DFT results

[ωB97M-V//r2SCAN+rVV10] zinc-blende ZnS(110) with 2/3 ML molecular H₂S and 1/3 ML dissociated H₂S (SH + H), ML counted per top Zn, reaction S-H* + WF6 → S-WF5* + HF (first ligand exchange), surface supercell of 1.22 nm² (remark: r2SCAN+rVV10 missed its lab check on barriers; the reference surface relaxed to a lower form): activation energy with respect to the adsorbed reactant = 1.07 eV, ΔE‡ measured from the infinitely separated reactants = 0.74 eV, ΔE‡_rev (adsorbed products) = 1.00 eV, overall kinetic barrier for reaction and desorption (largest cumulative climb between any state and a later one) = 1.07 eV
[PBEsol ΔSCF on r2SCAN+rVV10 geometries] OH-terminated α-cristobalite SiO₂(101) bearing 4.9 single Si–OH groups per square nanometer, Mo atom (in C6H18MoN3; bonded to 3 N, and to O of the surface) of the adsorbed product of the step O-H* + Mo(NMe2)4 → O-Mo(NMe2)3* + HNMe2, surface concentration Γ = 0.61 nm⁻² (remark: its lab check passed, but had no case like this; its calibration, in a metal, may not carry over; the product may have lower forms; less sure for a transition metal in a compound): Mo 3d5/2 BE (vs. E_vac of the adsorbate-free surface, one-point calibration to experiment) = 234.29 eV
[HSE06 on r2SCAN geometries] amorphous In-Ga-Zn oxide (In:Ga:Zn = 3:2:1), O atom (bonded to 1 In, 1 Ga and 1 Zn; 2.86 Å from the defect) at an O vacancy (charge 0; the missing O was bonded to 3 In; nearest metals In at 1.7 Å, In at 2.0 Å, In at 2.3 Å, Ga at 3.0 Å and Ga at 3.5 Å) (remark: such values missed their lab check; a learned potential made the glass): ¹⁷O quadrupole coupling constant (C_Q) = 3.35 MHz
[r2SCAN] baddeleyite-type hafnium(IV) oxide, interstitial nickel atom (Niᵢ), total magnetic moment 0 μB for q = +2 and 1 μB for q = +1 (remark: from an extrapolated curve; such barriers missed their lab check, and real ones can be far lower): classical electron-capture energy barrier from the crossing of the configuration-coordinate curves, initial charge +2 = 0.42 eV
[LAK with a full core hole on r2SCAN geometries] amorphous gallium zinc oxide with an atomic Ga:Zn ratio of 5:1, O atom (neighbours Ga at 1.85 Å (which has 4 O), Ga at 1.87 Å (4 O), Zn at 2.00 Å (4 O)), pristine, quenched model 7, 1 eV broadening, energies calibrated against the measured ZnO peak (remark: not checked against measurements; a learned potential made the glass): maximum cross-section σ_max of the 1st of 2 O K-edge absorption peaks = 1.34 Mb, X-ray absorption cross-section σ at the 2nd of 2 O K-edge peaks = 0.63 Mb
[r2SCAN+rVV10//rev-vdW-DF2] reaction acac* → CH3CCHC(CH3)O* + O* on Al/Cu-terminated η2-CuAl(001) (axes b < c < a), acac: acetylacetonate (remark: the same calculation in rev-vdW-DF2 missed its lab check): forward activation barrier from the adsorbed reactant = 0.53 eV
[HSE06] O vacancy with added H near the Al₂O₃/Ge(001) interface, a-Al₂O₃ region, 0.4 Å from interface 1 (top face of Ge(001) facing Al₂O₃) (remark: one site in one model; includes a wider rearrangement of the stack; its rebonding leaves an atom further out short of a bond; this method missed its lab check): +1/-1 CTL with respect to the VBM of Ge = 0.64 eV
[r2SCAN] cubic yttrium sesquioxide, germanium–fluorine defect pair (Ge_Y–F_O), q = +2, 6-fold coordinated Y site, host Y–O bond lengths 2.25–2.33 Å: net Bader charge of one oxygen atom located 3.6 Å from the centre of the defect = -1.47 e, net Bader charge of one oxygen atom located 4.1 Å from the centre of the defect = -1.45 e, net Bader charge of one yttrium atom located 4.1 Å from the centre of the defect = 2.20 e, net Bader charge of one oxygen atom located 4.3 Å from the centre of the defect = -1.46 e, net Bader charge of one oxygen atom located 4.4 Å from the centre of the defect = -1.46 e, net Bader charge of one yttrium atom located 4.8 Å from the centre of the defect = 2.20 e
[HSE06] cassiterite (tin(IV) oxide), fluorine–aluminum defect pair (F_O–Al_Sn), charge +1, spin 1/2, about Cs symmetry, nucleus: Sn with 6 O at 2.03 to 2.24 Å, 2.24 Å from the atom with the most spin (remark: the isotropic part lacks core polarization): isotropic component of the tin-119 hyperfine tensor = 89.3 MHz, axial component b of the tin-119 hyperfine tensor (A∥ = A_iso + 2b) = 5.76 MHz
[B3LYP-D4/C-PCM] first intermediate of Si-O bond rupture by H2O in SiF₃-OSiH₃ (cluster representation of SiO₂) in aqueous solution, 1 further explicit water, in pure water, associative path; at this point: adduct: silicon–oxygen separation along the bond to the leaving group = 1.629 Å
[r2SCAN-D4/SMD//B3LYP-D4] Si–O bond cleavage in Si(OSiH₃)₂F-OSiH₃ (a cluster model of SiO₂) by F⁻ in aqueous solution, 3 extra explicit H2O, [etchant] = 1 M, associative pathway (remark: this method missed its lab check; rough, as its top isn't a saddle): log10(k_Eyring/s⁻¹) per bond at 25 °C with 1 mol/L etchant = 1.5
[PBE0-D3(BJ)/SMD//B3LYP-D4] the aqueous cleavage of the Si-O bond of SiF-O at a corner of the cube Si8O12, whose other corners bear H (a cluster model of SiO2) by water (helped by H3PO4), 3 further explicit waters, etchant at 1 mol/L, associative path (remark: this method missed its lab check): free energy of activation ΔG_act (25 °C, max. rise from reactants or any prior minimum) = 71.5 kJ mol⁻¹, log10(k_Eyring/s⁻¹) per bond at 25 °C with 1 mol/L etchant = 0.3
[rev-vdW-DF2] bare Ni(111), ordered monolayer of the phosphonic acid C6H7O3P (R-PO(OH)2 → RPO3H* + ½ H2, R = phenyl), 3.21 molecules per nm², 1 per cell (remark: this kind of calculation missed its lab check; such tilts were far too large): cant angle of the chains from the surface normal = 48 degrees
[BEEF-vdW on rescaled rev-vdW-DF2 geometries] F out-diffusion at the N-terminated ε-TaN(101̄1) surface, initial state: most stable subsurface site down to 2.15 Å, final state: most stable surface site, 1.2 F atoms nm⁻² (remark: not checked against measurements; metastable, as a structure with a displaced host atom lies lower; the saddle leads to a state with a displaced host atom; not the effective barrier, as the route passes a lower minimum that would trap the atom): saddle-point energy relative to the initial site, ZPE not included = 0.66 eV
[PBEsol on HSE06 geometries] 4H-carborundum (P6₃mc), nitrogen–carbon defect pair (N_C–C_Si), 4H polytype, charge 0, spin 1/2, on the hexagonal site of C and the quasi-cubic site of Si, about Cs symmetry, nucleus: Si with 4 C at 1.88 to 1.94 Å, 3.05 Å from the atom with the most spin, mean of 2 alike: atomic spin population (Voronoi partitioning) = 0.017 electrons
[rev-vdW-DF2] SiBrI3 adsorbed on Si-terminated ZrSi2(021) (axes c < a < b) (remark: an adsorbed state has a lower form, perhaps behind a barrier; some starts fell apart, so it may be short-lived): smallest bond length between I of the adsorbate and Zr of the surface = 3.14 Å, adsorbate Br–Si bond length = 2.25 Å, max. Si-I bond length (adsorbate) = 2.70 Å